Calculated properties

1. Tl3InCu2Cl4Br4 (space group Amm2): OFR2 density of states within about 0.4 eV of the Fermi level 0.404 states/eV per atom
2. RbO2F2(100) surface (space group C2/m), 13.3 Å film: DFT (r2SCAN) (remark: doubtful: it includes the strain energy of another functional's geometry) surface energy -0.05 J/m2
3. Sn2Ge8Se3S3Te4 (space group Amm2): DFT (PBEsol) volume 24.1 Å³/atom
4. Fe2Ga8AlIn (space group I4/m): DFT (r2SCAN) density 6.710 g/cm³, mean distance to the nearest neighbour 2.495 Å, lattice constant a 6.358 Å, lattice constant c 9.933 Å, mean distance from Al to its 2 nearest neighbours 2.392 Å, mean distance from In to its 2 nearest neighbours 2.575 Å
5. Cd4ZnSeTe4 (space group R3m), (11-20) surface, 4.5 Å film: hybrid DFT (HSE06) calculated smallest direct gap 2.779 eV
6. Ta2Nb2CrN5 (space group I4mm): BEEF-vdW (remark: not the ground state) net magnetic moment 0.29 μB/atom
7. Pt5Al (space group C2/m), (110) surface, 10.9 Å film: DFT (PBEsol) density of states within about 0.2 eV of the Fermi level 0.992 states/eV per atom
8. BaCa2Sn (space group Cmcm), (001) surface, 13.5 Å film: DFT (r2SCAN) work function 2.39 eV
9. TiNb2Ru3 (space group P-3m1), (10-10) surface, 15.2 Å film: SevenNet-0 (machine-learned potential) surface energy 1.68 J/m2
10. PtNi2Cu3 (space group R-3m): MACE-MPA-0 (machine-learned potential) bulk modulus 163 GPa
11. demicheleite-(Cl) (bismuth sulfide chloride): HSE06+D3(BJ) calculated widest gap near the Fermi level 2.581 eV, calculated gap between filled and empty levels 2.581 eV; vs experimental value: band gap 1.89 eV (SbSI type)
12. MoIr2Co (space group I4/mmm): SevenNet-0 (machine-learned potential) elastic constant C44 112.8 GPa, Poisson's ratio (Hill average) 0.384, longitudinal speed of sound in a polycrystal 4.551 km/s, transverse speed of sound in a polycrystal 1.976 km/s, elastic Debye temperature 276.2 K
13. RhAgTe4 (space group P2/m): optPBE-vdW density of states within about 0.4 eV of the Fermi level 0.383 states/eV per atom
14. Ba2WMoO8 (space group I-4), O-site N (NO) (next to 1 W), 1 in 16: rVV10 net spin moment of the cell 1 μB, largest spin moment on one atom 0.487 μB
15. Ba2In2Bi2P(010) surface (space group C2/m), 4.3 Å film: hybrid DFT (HSE06) (remark: doubtful: it includes the strain energy of another functional's geometry) surface energy 0.48 J/m2
16. HfSTe (space group P2_1/m): rVV10 density of states within about 0.4 eV of the Fermi level 0.150 states/eV per atom
17. layered hexagonal MgMoN2(11-20) surface, 4.3 Å film: hybrid DFT (HSE06) calculated smallest direct gap 0.515 eV
18. In4Se3S (space group R3m), In-site Pb (PbIn) (site 1 of 4), 1 in 16: r2SCAN+D3(BJ) (remark: doubtful: the moment doesn't fit the electron count, so bands are partly filled on this k-mesh) calculated gap between filled and empty levels 0.000 eV
19. SnGe4O9 (space group C2), neutral Cu at an interstitial site (Cu_i), 28-atom cell: DFT (PBEsol) net spin moment of the cell 0.999 μB, largest spin moment on one atom 0.190 μB
20. AgCNS (space group Pnnm), S-site Se (SeS), 1 in 16: hybrid DFT (HSE06) lattice constant a 7.218 Å, lattice constant b 11.49 Å, lattice constant c 4.284 Å, mean distance from the doped site to its nearest neighbour 1.815 Å, change in volume per atom 0.771 %
21. HfCrAlC (space group P-6m2), neutral Al interstitial, 32-atom cell: DFT (r2SCAN) density of states within about 0.4 eV of the Fermi level 0.327 states/eV per atom, spin polarisation near the Fermi level 13.86 %, largest spin moment on one atom 2.014 μB
22. Sc2GaAl3N6 (space group P3m1), N-site S (SN) (site 5 of 6), 1 in 24: PET-OMAD-S+D3(BJ) (machine-learned potential) substitution energy 2.26 eV
23. TaNb2SiC4 (space group P3m1): DFT (PBEsol) density of states within about 0.4 eV of the Fermi level 0.414 states/eV per atom
24. ZrSn2PtS8 (space group C2/m), Ga substituting for Sn, 1 in 4: r2SCAN+SOC calculated widest gap near the Fermi level 0.929 eV, calculated gap between filled and empty levels 0.000 eV
25. OsClBr3 (space group Cc): DFT (LDA) (remark: doubtful: the moment doesn't fit the electron count, so bands are partly filled on this k-mesh) largest spin moment on one atom 1.093 μB
26. potarite (PdHg) (space group P4/mmm): WC density of states within about 0.4 eV of the Fermi level 0.302 states/eV per atom
27. MnCo2Al (space group Fm-3m), Co-site Ni (NiCo), 12.5% Ni: DFT (PBEsol) density of states within about 0.4 eV of the Fermi level 0.557 states/eV per atom, spin polarisation near the Fermi level 60.12 %, net spin moment of the cell 16.99 μB, largest spin moment on one atom 2.692 μB
28. LiPoSeS (space group F222): DFT (PBEsol) (remark: doubtful: the k-mesh, or the interpolation on it, may be too coarse) lattice constant a 8.133 Å, lattice constant b 8.164 Å
29. tetragonal Fe2B (space group I4/mcm), Sb substituting for Fe, 1 in 16: DFT (r2SCAN) (remark: doubtful: two programs disagree under PBEsol) substitution energy 3.54 eV
30. Sc3IrGa3 (space group C2/m), Al substituting for Ga (next to 1 Ga and 3 Ir), 1 in 18: hybrid DFT (HSE06) (remark: doubtful: the cells may differ in a second way, such as a distortion that only some of them made, so their differences needn't come from the stated change) substitution energy -0.28 eV
31. Ta5Mo4(100) surface (space group I4/mmm), 19.3 Å film: EAM (force field) surface energy 2.39 J/m2
32. Ca2Rh2Sb(100) surface (space group C2/c), 9.6 Å film: MACE-MPA-0 (machine-learned potential) surface energy 0.91 J/m2